Simulation summary

bulk body-centred tetragonal (P42/mnm) AlN / one-shot HSE06 on r2SCAN+rVV10 orbitals and geometries (remark: not checked against measurements) / energy relative to the bulk wurtzite (P63mc) phase 66.6 meV per cation